Simulation summary

According to WC, Hf₂FeCo₆ (space group C2/m) (remark: doubtful: it includes the strain energy of another functional's geometry) has a formation energy of -0.27 eV atom⁻¹.
According to PBEsol+SOC, Cr₂Rh₃ (space group I4/mmm) has a net magnetic moment μ of 0.82 μB per atom.
At the r²SCAN-L level, ordered In₀.₆Al₀.₄As (space group R3m) shows an E_onset (α = 10 μm⁻¹) of 2.110 eV, a R at 589 nm of 36.70 %, a real refractive index (589 nm) of 4.018, an imaginary part of the refractive index at 589 nm of 0.459, a real refractive index (193 nm) of 1.113 and an imaginary part of the refractive index at 193 nm of 2.436.
According to DFT-PBEsol, TiNbAlC (space group P3̄m1) (P3̄m1 ordering, 17% unlike pairs) has a volume of 13.9 Å³ per atom.
At the v2-sregTM level, Pt₂CuAl (space group P2/m) (under uniaxial strain of +2% in the [001] direction, other dimensions fixed) shows a D(E) averaged from about 0.2 eV below to about 0.2 eV above EF of 0.481 states/eV per atom and an average vF of 5.113 10⁵ m/s.
According to r²SCAN+rVV10, VPt₂SSe₅ (space group P3m1) (spins antiparallel between neighbouring (101̄0) planes) has a D(E) averaged from about 0.4 eV below to about 0.4 eV above EF of 0.362 states/eV per atom and a largest local spin magnetic moment μ_spin of 1.560 μ_B.
At the MACE-MPA-0 (machine-learned potential) level, Cd2Hg2SeTe3 (space group P3m1) shows an elastic tensor component C44 of 10.55 GPa, a Poisson's ratio (Voigt–Reuss–Hill average) of 0.339, a longitudinal wave velocity of the polycrystalline aggregate of 2.824 km/s, an aggregate shear-wave velocity VS of 1.395 km/s and an elastic Debye temperature θD of 142.0 K.
At the DFT-PBEsol level, Pd₅Bi (space group Cmme) (remark: without LO-TO splitting) shows a highest phonon wavenumber at q = 0 (without LO–TO splitting) of 203 cm^-1.